Within r2SCAN meta-GGA, BiNbO$_{4}$ (bismuth niobate) (space group Cmmm) is found to have an E$_{form}$ of -2.18 eV/atom.